r2SCAN run on Rb₂Zn₂ZrSeS₄ (Cmcm) finished: formation energy per atom = -1.4 eV atom⁻¹
r2SCAN run on TiW₂O₆(001) surface (Pbcn) finished: ionization potential (IP) = 4.6 eV
rev-vdW-DF2 run on RbZr3Te2 (P4/nmm) finished: formation energy per atom = -0.7 eV atom⁻¹
r²SCANh run on K₄Cu₂Te₂S (C2/c) finished: net magnetic moment μ = 0.0 μB/atom
r2SCAN run on Sr₂Ta₂O₇ (P2₁/c) finished: mean surface energy of the equilibrium morphology = 0.88 J m⁻², area fraction of the dominant facet family in the Wulff shape = 46 %, flatness of the crystal's equilibrium form = 1.75, elongation of the Wulff shape = 1.12, formation energy of a 5 nm nanoparticle = -3.222 eV atom⁻¹
HSE06 run on Ba₂CaSnTe₄ (Pmc2₁) finished: average volume per atom = 38 Å^3/atom
r2SCAN run on Pd₃Ga(202̄1) surface (P6₃/mmc) finished: E_surf = 1.4 J m⁻²
r²SCAN+rVV10 run on MgZrSb2 (R-3m), (10-14) surface finished: E_surf = 0.6 J m⁻²